First-principles data

At the r2SCAN meta-GGA level, Ge3Sn [P3m1, no. 156] shows a density of 5.412 g/cm3, a mean NN distance of 2.515 Å, a unit-cell parameter a of 4.162 Å, a c-axis lattice parameter of 6.884 Å and an average of the 4 shortest interatomic distances from the Sn site of 2.609 Å.